First-principles data

* Bi3 Ga2 In2 Sb1 in Pm, monoclinic: PBEsol smallest first-neighbour distance of gallium 2.898 Å, maximum distance from Ga to its first-shell neighbors 3.009 Å
* lithium tetrachlorogallate (LiGaCl4) in C2/m, monoclinic: PBE+D3(BJ) smallest first-neighbour distance of gallium 2.293 Å, maximum distance from Ga to its first-shell neighbors 2.458 Å